DFT results

| Compound | Symmetry | Case | observed | Functional | Result |
|---|---|---|---|---|---|
| CaTiO3 | P4mm | at the lattice parameters of SrTiO3 | unstrained CaTiO3 (Pnma): band gap 3.5 eV (approximate value) | GW (G₀W₀@PBE) | calculated band gap Eg 3.70 eV |
| WReS4 | P-6m2 | at 4.5 GPa | - | r2SCAN | electronic DOS in a window of about ±0.2 eV centered on the Fermi energy 0.492 states/eV per atom; highest spin moment of any atom 0.003 μB |